Computed values

With PBEsol ΔSCF on r2SCAN+rVV10 geometries, we obtain for a surface W atom (bonded to H and 10 W, and to C of the adsorbate; level with the adsorbate-free surface's top heavy atom; one of 2 alike) beside intact adsorbed C2H4 on adsorbate-free W(110) (coverage 0.88 per nm²) (remark: its lab check passed, but had no case like this) a W 4f7/2 core-level binding energy relative to E_F (calibrated against one experimental peak) of 31.22 eV and a W 4f7/2 BE shift from the substrate signal of -0.17 eV.